{"compound": "D022-TiGa3", "space_group": "I4/mmm", "method": "r²SCAN+rVV10, from the Fermi surface", "average plasma frequency [eV]": 4.85}
{"compound": "BaAu2In2", "space_group": "Pnma", "method": "DFT (r2SCAN)", "enthalpy of formation [eV atom⁻¹]": -0.7}
{"compound": "TbFeN2", "space_group": "P4/mmm", "method": "DFT (r2SCAN)", "crystal density [g/cm3]": 8.57, "energy relative to competing phases [meV atom⁻¹]": 23, "DOS at the Fermi level [per eV per atom]": 0.08}
{"compound": "VCrB2", "space_group": "Amm2", "method": "DFT (r2SCAN)", "spectral bandwidth of optical hyperbolicity [eV]": 0.00, "chroma": 7, "CIELAB lightness": 77, "redness (a*)": 3, "yellowness (b*)": 6, "plasma energy (minimum over polarisation directions) [eV]": 4.25}
{"compound": "Cs2PdBi2", "space_group": "Cmcm", "method": "r²SCAN+rVV10", "enthalpy of formation [eV atom⁻¹]": -0.5}
{"compound": "NaBeN", "space_group": "P4/nmm", "system": "temperature: 300, carriers: electrons, doping: 19", "method": "phonons at Γ and the response to a field (r²SCAN+rVV10)", "static permittivity entered in the AMSET transport calculation": 10.2, "polar phonon effective energy ħω_eff [meV]": 74}
{"compound": "ZnAl2As4", "space_group": "P21", "system": "temperature: 300, bands: hse06, carriers: holes, doping: 19", "method": "AMSET (r²SCAN's bands fitted to HSE06's, with spin-orbit coupling)", "S (AMSET, p = 10¹⁹ cm⁻³, T = 300 K) [μV K⁻¹]": 295}
{"compound": "CsHfF5", "space_group": "Pnma", "method": "DFT (r2SCAN)", "V/N [Å³ per atom]": 19}